First-principles data

formula; system; functional; remark; result
imidazole adsorbed on bare TiN(100); non-dissociative adsorption, θ = 0.86 nm⁻²; vdW-DF2; the same calculation in r2SCAN+rVV10 missed its lab check; adsorption energy (negative if bound) -0.96 eV
octafluorocyclobutane adsorbed on AlN(0001), with NH2 on three in four of the top Al atoms and NH3 on the rest; non-dissociative adsorption, θ = 1.00 nm⁻²; rev-vdW-DF2//r²SCAN+rVV10; "not checked against measurements; the slab has an unscreened polarization field"; adsorption energy (negative if bound) -0.27 eV
N₂H₄ adsorbed on Mo(110) with a precoverage of 12.5 NH nm⁻²; cell cross-section 1.12 nm^2; RPBE//rev-vdW-DF2; the same calculation in rev-vdW-DF2 missed its lab check on clean surfaces; "adsorption energy (negative if bound) 0.17 eV; change in adsorption energy from the clean surface (positive if weaker) 1.08 eV"
aniline adsorbed on fluorinated monoclinic HfO2(001), with 7.6 bridging F per nm²; non-dissociative adsorption, θ = 0.95 nm⁻²; r²SCAN+rVV10; "not checked against measurements; one of several forms of this termination; the surface is metastable, as it has a lower form"; adsorption energy (negative if bound) -1.63 eV
HCOOH on am-SiO₂ with a surface Si-CH₃ concentration of 4.1×10¹⁴ cm⁻²; non-dissociative adsorption, θ = 0.69 nm⁻²; RPBE-D3//r²SCAN+rVV10; "not checked against measurements; one small patch, and a learned potential made the glass; at best metastable, as a reacted form is lower in r2SCAN+rVV10"; adsorption energy (negative if bound) -0.44 eV
SiH(NMe2)3 adsorbed on hydroxylated hexagonal La2O3(0001), with 10.0 OH per nm²; non-dissociative adsorption, θ = 0.83 nm⁻²; HSE06-D3//r²SCAN+rVV10; "not checked against measurements; one of several forms of this termination; the surface is metastable, as it has a lower form"; adsorption energy (negative if bound) -1.21 eV
GaMe3 adsorbed on amorphous Al2O3 with 7.2 OH per nm²; non-dissociative adsorption, θ = 0.90 nm⁻²; r²SCAN+rVV10; "not checked against measurements; one small patch, and a learned potential made the glass; the surface is metastable, as it has a lower form; a bond of the surface opens"; adsorption energy (negative if bound) -1.35 eV
AlCl₃ adsorbed on bare θ-TaN(0001), ending in Ta; non-dissociative adsorption, θ = 1.12 nm⁻²; vdW-DF2; "the same calculation in r2SCAN+rVV10 missed its lab check; counts from the monomer, though the vapour can be largely dimers; the surface is metastable, as it has a lower form; at best metastable, as a reacted form is lower in r2SCAN+rVV10"; adsorption energy (negative if bound) -1.84 eV
cyclo[C(CHCH3)CHCHCHCH] adsorbed on Ni/Si-terminated NiSi(111); -; r²SCAN+rVV10//rev-vdW-DF2; the same calculation in rev-vdW-DF2 missed its lab check; "adsorption energy (negative if bound) -2.71 eV; formation energy (against CH4(g) and H2(g)) 6.63 eV"
Me2AlCl on bare Ni(100); non-dissociative adsorption, θ = 1.04 nm⁻²; rev-vdW-DF2; "the same calculation in r2SCAN+rVV10 missed its lab check; counts from the monomer, though the vapour can be largely dimers; at best metastable, as a reacted form is lower in r2SCAN+rVV10"; adsorption energy (negative if bound) -1.79 eV
butanal adsorbed on amorphous Si2N2O with 1.7 NH2, 3.4 OH and 3.4 NH per nm²; non-dissociative adsorption, θ = 0.85 nm⁻²; rev-vdW-DF2//r²SCAN+rVV10; "not checked against measurements; one small patch, and a learned potential made the glass; the surface is metastable, as it has a lower form"; adsorption energy (negative if bound) -1.21 eV
SiF4 adsorbed on a free monolayer of WSe2; coverage 0.66 per nm², intact; HSE06-D3//r²SCAN+rVV10; not checked against measurements; adsorption energy (negative if bound) -0.34 eV